Calculated properties

InGaS2 (space group P63mc), sheet, 1 layer / LDA (remark: doubtful) / ionization energy 6.3 eV
Ta<sub>2</sub>VC<sub>3</sub> (space group Immm) / PBEsol / density of states within about 0.2 eV of the Fermi level 0.423 states/eV per atom / shear modulus (Hill average) 221.0 GPa / Young's modulus (Hill average) 542.1 GPa / Poisson's ratio (Hill average) 0.227 / longitudinal speed of sound in a polycrystal 7.203 km/s / transverse speed of sound in a polycrystal 4.283 km/s